At the r2SCAN+rVV10 level, ScPSe2S2 (space group P-1) shows a r.m.s. amplitude of vibration of scandium parallel to the a axis at 298 K of 0.104 Å, a u_rms(Sc) along b at 298 K of 0.110 Å, a r.m.s. amplitude of thermal vibration of Sc along the c-axis at T = 298 K of 0.142 Å, a r.m.s. amplitude of vibration of phosphorus parallel to the a axis at 298 K of 0.102 Å, a u_rms(P) along b at 298 K of 0.104 Å and a r.m.s. amplitude of thermal vibration of P along the c-axis at T = 298 K of 0.136 Å.
At the r2SCAN+rVV10 level, orthorhombic BaLaCuSe₂S (space group No. 63) shows a r.m.s. amplitude of vibration of copper parallel to the a axis at 298 K of 0.179 Å, a u_rms(Cu) along b at 298 K of 0.123 Å, a r.m.s. amplitude of thermal vibration of Cu along the c-axis at T = 298 K of 0.107 Å, a r.m.s. amplitude of vibration of selenium parallel to the a axis at 298 K of 0.091 Å, a u_rms(Se) along b at 298 K of 0.095 Å and a r.m.s. amplitude of thermal vibration of Se along the c-axis at T = 298 K of 0.103 Å.
At the DFT-r2SCAN level, CsNO₃-II shows a r.m.s. amplitude of thermal vibration of Cs along the c-axis at T = 298 K of 0.158 Å, a square root of the mean-square displacement (MSD) of Cs along an axis normal to c at 298 K of 0.160 Å, a r.m.s. amplitude of thermal vibration of N along the c-axis at T = 298 K of 0.148 Å, a square root of the mean-square displacement (MSD) of N along an axis normal to c at 298 K of 0.148 Å, a r.m.s. amplitude of thermal vibration of O along the c-axis at T = 298 K of 0.198 Å and a square root of the mean-square displacement (MSD) of O along an axis normal to c at 298 K of 0.202 Å.
At the DFT-r2SCAN level, orthorhombic Mg₂PdO₄ (space group No. 65) shows a r.m.s. amplitude of vibration of oxygen parallel to the a axis at 298 K of 0.073 Å, a u_rms(O) along b at 298 K of 0.069 Å and a r.m.s. amplitude of thermal vibration of O along the c-axis at T = 298 K of 0.067 Å.
According to DFT-r2SCAN, orthorhombic CaTi₂SnO₆ (space group No. 38) has a r.m.s. amplitude of vibration of calcium parallel to the a axis at 298 K of 0.084 Å, a u_rms(Ca) along b at 298 K of 0.079 Å, a r.m.s. amplitude of thermal vibration of Ca along the c-axis at T = 298 K of 0.096 Å, a r.m.s. amplitude of vibration of titanium parallel to the a axis at 298 K of 0.064 Å, a u_rms(Ti) along b at 298 K of 0.062 Å and a r.m.s. amplitude of thermal vibration of Ti along the c-axis at T = 298 K of 0.086 Å.
At the DFT-r2SCAN level, orthorhombic ordered Mg₀.₅Zn₀.₅S (space group No. 33) shows a r.m.s. amplitude of vibration of magnesium parallel to the a axis at 298 K of 0.108 Å, a u_rms(Mg) along b at 298 K of 0.107 Å, a r.m.s. amplitude of thermal vibration of Mg along the c-axis at T = 298 K of 0.113 Å, a r.m.s. amplitude of vibration of zinc parallel to the a axis at 298 K of 0.107 Å, a u_rms(Zn) along b at 298 K of 0.107 Å and a r.m.s. amplitude of thermal vibration of Zn along the c-axis at T = 298 K of 0.109 Å.
According to DFT-r2SCAN, trigonal YAlIrO₆ (space group No. 163) has a r.m.s. amplitude of thermal vibration of Y along the c-axis at T = 298 K of 0.062 Å, a square root of the mean-square displacement (MSD) of Y along an axis normal to c at 298 K of 0.076 Å, a r.m.s. amplitude of thermal vibration of Al along the c-axis at T = 298 K of 0.074 Å, a square root of the mean-square displacement (MSD) of Al along an axis normal to c at 298 K of 0.061 Å, a r.m.s. amplitude of thermal vibration of Ir along the c-axis at T = 298 K of 0.062 Å and a square root of the mean-square displacement (MSD) of Ir along an axis normal to c at 298 K of 0.051 Å.
According to DFT-r2SCAN, AgCu2PS4 (space group I-42m) has a r.m.s. amplitude of thermal vibration of S along the c-axis at T = 298 K of 0.110 Å and a square root of the mean-square displacement (MSD) of S along an axis normal to c at 298 K of 0.100 Å.
According to DFT-r2SCAN, Mg2HgZnS4 (space group I-42m) has a r.m.s. amplitude of thermal vibration of Mg along the c-axis at T = 298 K of 0.114 Å, a square root of the mean-square displacement (MSD) of Mg along an axis normal to c at 298 K of 0.113 Å, a r.m.s. amplitude of thermal vibration of Hg along the c-axis at T = 298 K of 0.157 Å, a square root of the mean-square displacement (MSD) of Hg along an axis normal to c at 298 K of 0.135 Å, a r.m.s. amplitude of thermal vibration of Zn along the c-axis at T = 298 K of 0.114 Å and a square root of the mean-square displacement (MSD) of Zn along an axis normal to c at 298 K of 0.113 Å.
At the DFT-r2SCAN level, orthorhombic Ba₂PtH₆ (space group No. 64) shows a r.m.s. amplitude of vibration of barium parallel to the a axis at 298 K of 0.108 Å, a u_rms(Ba) along b at 298 K of 0.104 Å, a r.m.s. amplitude of thermal vibration of Ba along the c-axis at T = 298 K of 0.104 Å, a r.m.s. amplitude of vibration of platinum parallel to the a axis at 298 K of 0.113 Å, a u_rms(Pt) along b at 298 K of 0.116 Å and a r.m.s. amplitude of thermal vibration of Pt along the c-axis at T = 298 K of 0.116 Å.
According to DFT-r2SCAN, orthorhombic LaPdGe₂ (space group No. 63) has a r.m.s. amplitude of vibration of germanium parallel to the a axis at 298 K of 0.108 Å, a u_rms(Ge) along b at 298 K of 0.084 Å and a r.m.s. amplitude of thermal vibration of Ge along the c-axis at T = 298 K of 0.090 Å.
At the r2SCAN+rVV10 level, tetragonal Cu₂BeGeTe₄ (space group No. 82) shows a r.m.s. amplitude of thermal vibration of Cu along the c-axis at T = 298 K of 0.119 Å, a square root of the mean-square displacement (MSD) of Cu along an axis normal to c at 298 K of 0.118 Å, a r.m.s. amplitude of thermal vibration of Be along the c-axis at T = 298 K of 0.110 Å, a square root of the mean-square displacement (MSD) of Be along an axis normal to c at 298 K of 0.112 Å, a r.m.s. amplitude of thermal vibration of Ge along the c-axis at T = 298 K of 0.093 Å and a square root of the mean-square displacement (MSD) of Ge along an axis normal to c at 298 K of 0.097 Å.